Simulation summary

| crystal | case | method | remark | result |
|---|---|---|---|---|
| HfO<sub>2</sub> (amorphous, 6.7 surface OH per nm²) | surface O atom (bonded to 2 Hf, and to Hf of the adsorbate; 0.8 Å below the adsorbate-free surface's top heavy atom) beside reacted Hf(NEtMe)4 (turned into C12H33HfN4 (with H from the slab, on O)), θ = 0.42 nm⁻² | HSE06 ΔSCF on r2SCAN+rVV10 geometries | its lab check passed, but had no case like this; one small patch, and a learned potential made the glass; other products may be lower | core-level O 1s binding energy (from the vacuum level of the adsorbate-free surface, calibrated to one measured line) 534.44 eV; core-level O 1s binding-energy shift (relative to the substrate's own line) 0.09 eV |
| unpassivated germanium (100) in the p(2×2) tilted-dimer structure | O atom (bonded to C and Si, and to Ge of the surface) of intact adsorbed Si(OEt)4, θ = 0.78 nm⁻² | PBEsol ΔSCF on r2SCAN+rVV10 geometries | its lab check passed, but had no case like this | core-level O 1s binding energy (from the vacuum level of the adsorbate-free surface, calibrated to one measured line) 537.92 eV |
| Cl-terminated Si<sub>0.5</sub>Ge<sub>0.5</sub>(100)-(2×1) (one Cl per dimer atom) | O atom (in O3Ru; bonded to Ru, and to 2 Si of the surface) of reacted RuO4 (split into O2Ru (on Ge and Si), O (on Ge and Si) and O (on Si)), θ = 0.82 nm⁻² | r2SCAN ΔSCF on r2SCAN+rVV10 geometries | its lab check passed, but had no case like this; one random arrangement of the alloy; other products may be lower | core-level O 1s binding energy (from the vacuum level of the adsorbate-free surface, calibrated to one measured line) 537.96 eV |
| amorphous SiO<sub>2</sub> terminated with 2.1 OSiMe3 and 2.1 OH per nm² | surface O atom (bonded to H and Si, and to Mo of the adsorbate; donating an H bond to O; 3.0 Å below the adsorbate-free surface's top heavy atom) beside intact adsorbed MoF6, θ = 0.69 nm⁻² | r2SCAN ΔSCF on r2SCAN+rVV10 geometries | its lab check passed, but had no case like this; one small patch, and a learned potential made the glass; the surface is metastable, as it has a lower form; at best metastable, as a reacted form is lower | core-level O 1s binding energy (from the vacuum level of the adsorbate-free surface, calibrated to one measured line) 538.45 eV; core-level O 1s binding-energy shift (relative to the substrate's own line) 0.87 eV; initial-state part of the O 1s shift (relative to the substrate's own line) 0.96 eV; final-state (screening) part of the O 1s shift (relative to the substrate's own line) -0.09 eV |
| clean C54-TiSi<sub>2</sub>(001) | O atom (bonded to Si and Ti of the surface) of reacted SOCl2 (split into S (on Si and Ti), O (on Si and Ti) and 2 × Cl (on Ti)), θ = 0.64 nm⁻² | RPBE ΔSCF on r2SCAN+rVV10 geometries | its lab check passed, but had no case like this; the thin slab distorts; the surface is metastable, as it has a lower form; other products may be lower | core-level O 1s binding energy (from the Fermi level, calibrated to one measured line) 529.77 eV |
| hydroxylated (0001) surface of wurtzite ZnO with 5.6 bridging OH groups per nm² | surface O atom (bonded to H and Zn, and to Hf of the adsorbate; donating an H bond to O; 0.5 Å above the adsorbate-free surface's top heavy atom; one of 2 alike) beside intact adsorbed HfCp(NMe2)3, θ = 0.92 nm⁻² | PBEsol ΔSCF on r2SCAN+rVV10 geometries | its lab check passed, but had no case like this; the slab has an unscreened polarization field; partly dissociated, with a bond stretched by over 18%; the slab's own field lowers the top's lines by roughly 0.2 eV against the substrate's; a bond of the surface opens | core-level O 1s binding energy (from the vacuum level of the adsorbate-free surface, calibrated to one measured line) 533.90 eV; core-level O 1s binding-energy shift (relative to the substrate's own line) 0.38 eV |
| Al<sub>2</sub>O<sub>3</sub> (amorphous, 7.2 surface OH per nm²) | O atom (bonded to C and Si, and to Al of the surface) of intact adsorbed Si(OEt)4, θ = 0.45 nm⁻² | HSE06 ΔSCF on r2SCAN+rVV10 geometries | its lab check passed, but had no case like this; one small patch, and a learned potential made the glass; the surface is metastable, as it has a lower form | core-level O 1s binding energy (from the vacuum level of the adsorbate-free surface, calibrated to one measured line) 538.60 eV; core-level O 1s binding-energy shift (relative to the substrate's own line) 2.61 eV |
| OH- and H-passivated Si(100)-2×1 (one of each per dimer, OH lining one side of the row and H the other) | surface O atom (bonded to H and Si, and to Ta of the adsorbate; donating an H bond to O; 0.1 Å below the adsorbate-free surface's top heavy atom) beside intact adsorbed TaF5, θ = 0.85 nm⁻² | r2SCAN ΔSCF on r2SCAN+rVV10 geometries | its lab check passed, but had no case like this; the surface is metastable, as it has a lower form | core-level O 1s binding energy (from the vacuum level of the adsorbate-free surface, calibrated to one measured line) 537.57 eV |
| hydroxylated (111) surface of bixbyite-type Y<sub>2</sub>O<sub>3</sub> with a bridging OH coverage of 3.1 nm⁻² | surface O atom (bonded to 3 Y, and to Ti of the adsorbate; 1.0 Å below the adsorbate-free surface's top heavy atom) beside the adsorbed product of the step O-H* + TiCl4 → O-TiCl3* + HCl, θ = 0.52 nm⁻² | r2SCAN ΔSCF on r2SCAN+rVV10 geometries | its lab check passed, but had no case like this; the product may have lower forms | core-level O 1s binding energy (from the vacuum level of the adsorbate-free surface, calibrated to one measured line) 533.94 eV; core-level O 1s binding-energy shift (relative to the substrate's own line) 1.04 eV; initial-state part of the O 1s shift (relative to the substrate's own line) 1.09 eV; final-state (screening) part of the O 1s shift (relative to the substrate's own line) -0.05 eV |
| bare Al(111) | O atom (bonded to C, and to Al of the surface) of intact adsorbed hexafluoroacetylacetone (enol), coverage 0.91 per nm² | PBEsol ΔSCF on r2SCAN+rVV10 geometries | its lab check passed, but had no case like this | core-level O 1s binding energy (from the Fermi level, calibrated to one measured line) 531.70 eV |
| hydroxylated (111) surface of bixbyite-type In<sub>2</sub>O<sub>3</sub> with a bridging OH coverage of 3.4 nm⁻² | surface O atom (bonded to H and In, and to Hf of the adsorbate; 0.5 Å above the adsorbate-free surface's top heavy atom) beside reacted Hf(NMe2)4 (turned into C8H25HfN4 (with H from the slab, on In and O)), θ = 0.56 nm⁻² | r2SCAN ΔSCF on r2SCAN+rVV10 geometries | its lab check passed, but had no case like this; other products may be lower | core-level O 1s binding energy (from the vacuum level of the adsorbate-free surface, calibrated to one measured line) 535.63 eV; core-level O 1s binding-energy shift (relative to the substrate's own line) 1.76 eV; initial-state part of the O 1s shift (relative to the substrate's own line) 0.63 eV; final-state (screening) part of the O 1s shift (relative to the substrate's own line) 1.13 eV |
| HfO<sub>2</sub> (monoclinic, (010) orientation) between TiN(001) electrode layers | O atom (bonded to 1 Si at 1.68 Å and 2 Hf at 2.15 to 2.31 Å; bonded to the added Si; 2.1 Å into the monoclinic HfO2(010) from the electrode's outer plane) at Si on Ti's site (0.5 Å outside the electrode's outer plane) in a stack | LAK ΔSCF on r2SCAN geometries | atoms' shifts narrowly missed their lab check; one small model of the interface; the stack has a lower, rebuilt form; the oxide's binding energies are probably too high | core-level O 1s binding energy (from the Fermi level, calibrated to one measured line) 531.46 eV |
| clean anatase-TiO<sub>2</sub>(101) slab | O atom (in C3H7O; bonded to C, and to Ti of the surface) of the adsorbed product of the step Ti(OiPr)4 → Ti(OiPr)3* + OiPr*, θ = 0.86 nm⁻² | HSE06 ΔSCF on r2SCAN+rVV10 geometries | its lab check passed, but had no case like this; the product may have lower forms | core-level O 1s binding energy (from the vacuum level of the adsorbate-free surface, calibrated to one measured line) 536.36 eV; core-level O 1s binding-energy shift (relative to the substrate's own line) 0.71 eV |
| hydroxylated hexagonal La<sub>2</sub>O<sub>3</sub>(0001) (10.0 OH/nm²) | surface O atom (bonded to 2 La, and to Al of the adsorbate; accepting an H bond from O; 0.4 Å below the adsorbate-free surface's top heavy atom) beside the adsorbed product of the step O-H* + O-AlMe2* → (O)2AlMe* + CH4 (earlier: AlMe3 monomer binds at O-H and loses Me as CH4), θ = 0.83 nm⁻² | HSE06 ΔSCF on r2SCAN+rVV10 geometries | its lab check passed, but had no case like this; one of several forms of this termination; the surface is metastable, as it has a lower form; the product may have lower forms; a little less sure, as it converged slowly | core-level O 1s binding energy (from the vacuum level of the adsorbate-free surface, calibrated to one measured line) 532.51 eV |
| hydroxylated β-Ga<sub>2</sub>O<sub>3</sub>(010) at a terminal OH coverage of 5.8 nm⁻² and a bridging OH coverage of 5.8 nm⁻² | surface O atom (bonded to H and Ga, and to Zr of the adsorbate; 0.2 Å below the adsorbate-free surface's top heavy atom; one of 2 alike) beside the adsorbed product of the step O-H* + ZrCl4 → O-ZrCl3* + HCl, θ = 0.73 nm⁻² | HSE06 ΔSCF on r2SCAN+rVV10 geometries | its lab check passed, but had no case like this; the product may have lower forms | core-level O 1s binding energy (from the vacuum level of the adsorbate-free surface, calibrated to one measured line) 537.27 eV; core-level O 1s binding-energy shift (relative to the substrate's own line) 1.51 eV |
| InGaZnO<sub>4</sub> (amorphous, 6.9 surface OH per nm²) | surface O atom (bonded to H and In, and to Al of the adsorbate; 0.7 Å above the adsorbate-free surface's top heavy atom) beside the adsorbed product of the step O-H* + O-AlMeCl* → (O)2AlCl* + CH4 (earlier: AlMe2Cl monomer binds at O-H and loses Me as CH4), θ = 0.86 nm⁻² | r2SCAN ΔSCF on r2SCAN+rVV10 geometries | its lab check passed, but had no case like this; one small patch, and a learned potential made the glass; the surface is metastable, as it has a lower form; the product may have lower forms | core-level O 1s binding energy (from the vacuum level of the adsorbate-free surface, calibrated to one measured line) 536.71 eV; core-level O 1s binding-energy shift (relative to the substrate's own line) 2.16 eV; initial-state part of the O 1s shift (relative to the substrate's own line) 0.35 eV; final-state (screening) part of the O 1s shift (relative to the substrate's own line) 1.81 eV |
| orthorhombic Hf<sub>0.5</sub>Zr<sub>0.5</sub>O<sub>2</sub> film between (001)-oriented tungsten electrodes, with 6.0 extra oxygen atoms per square nanometer | O atom (bonded to 1 W at 1.94 Å and 2 Zr at 2.13 to 2.18 Å; 3.2 Å from the defect's centre; 2.0 Å into the orthorhombic Hf0.5Zr0.5O2 from the electrode's outer plane that the polarization points towards) at interstitial N (in the electrode's outer plane that the polarization points towards) in a stack | r2SCAN ΔSCF | atoms' shifts narrowly missed their lab check; one small model of the interface; the stack has a lower, rebuilt form; atoms move off their sites; the oxide's binding energies are probably too high | core-level O 1s binding energy (from the Fermi level, calibrated to one measured line) 530.83 eV |
| bare θ-TaN(0001), ending in Ta | O atom (bonded to 3 Ta of the surface; one of 4 alike) of reacted RuO4 (split into Ru (on Ta) and 4 × O (on Ta)), θ = 1.12 nm⁻² | RPBE ΔSCF on r2SCAN+rVV10 geometries | its lab check passed, but had no case like this; the surface is metastable, as it has a lower form; other products may be lower | core-level O 1s binding energy (from the Fermi level, calibrated to one measured line) 530.53 eV |
| (111) surface of TiN with a full oxygen overlayer where the next nitrogen layer would lie and hydrogen on every third oxygen atom | surface O atom (bonded to 3 Ti, and to Si of the adsorbate; 0.1 Å above the adsorbate-free surface's top heavy atom) beside the adsorbed product of the step O-H* + SiH3(NiPr2) → O-SiH3* + HNiPr2, θ = 1.08 nm⁻² | PBEsol ΔSCF on r2SCAN+rVV10 geometries | its lab check passed, but had no case like this; an idealized termination; the product may have lower forms | core-level O 1s binding energy (from the Fermi level, calibrated to one measured line) 531.96 eV |
| W(110)-(2×1)-O (θ = 1/2, 3-fold hollow sites) | surface O atom (bonded to 3 W, and to Hf of the adsorbate; 0.1 Å above the adsorbate-free surface's top heavy atom; one of 2 alike) beside reacted HfCl4 (split into Cl3Hf (on O and W) and Cl (on W)), θ = 0.88 nm⁻² | PBEsol ΔSCF on r2SCAN+rVV10 geometries | its lab check passed, but had no case like this; other products may be lower | core-level O 1s binding energy (from the Fermi level, calibrated to one measured line) 531.39 eV |
| bare Pt(111) | O atom (bonded to Mo, and to Pt of the surface) of intact adsorbed MoO2Cl2, coverage 0.94 per nm² | r2SCAN ΔSCF on r2SCAN+rVV10 geometries | its lab check passed, but had no case like this; partly dissociated, with a bond stretched by over 18% | core-level O 1s binding energy (from the Fermi level, calibrated to one measured line) 529.77 eV |
| clean GaN(10-10) | O atom (in C6O5W; bonded to C, and to Ga of the surface; O-C 1.19 Å, O-surface Ga 2.14 Å) of reacted W(CO)6 (split into C6O5W (on Ga and N) and O (on Ga)), θ = 1.01 nm⁻² | HSE06 ΔSCF on r2SCAN+rVV10 geometries | its lab check passed, but had no case like this; other products may be lower | core-level O 1s binding energy (from the vacuum level of the adsorbate-free surface, calibrated to one measured line) 537.72 eV |
| monoclinic ZrO<sub>2</sub>(-111) hydroxylated to 4.5 bridged OH groups/nm² | surface O atom (bonded to H and Zr; accepting an H bond from O; 0.8 Å above the adsorbate-free surface's top heavy atom) beside intact adsorbed BuOH, θ = 0.75 nm⁻² | r2SCAN ΔSCF on r2SCAN+rVV10 geometries | its lab check passed, but had no case like this; a bond of the surface opens | core-level O 1s binding energy (from the vacuum level of the adsorbate-free surface, calibrated to one measured line) 535.87 eV; core-level O 1s binding-energy shift (relative to the substrate's own line) 1.21 eV; initial-state part of the O 1s shift (relative to the substrate's own line) -0.03 eV; final-state (screening) part of the O 1s shift (relative to the substrate's own line) 1.24 eV |
| amorphous Si<sub>3</sub>N<sub>4</sub> surface with 4.3 NH<sub>2</sub> and 4.3 NH groups per nm² | O atom (in C11H20O2; bonded to H and C; donating an H bond to O) of reacted 2,2,6,6-tetramethyl-3,5-heptanedione (enol) (inserted into a surface Si-N bond), θ = 0.43 nm⁻² | r2SCAN ΔSCF on r2SCAN+rVV10 geometries | its lab check passed, but had no case like this; one small patch, and a learned potential made the glass; the surface is metastable, as it has a lower form; other products may be lower | core-level O 1s binding energy (from the vacuum level of the adsorbate-free surface, calibrated to one measured line) 536.79 eV |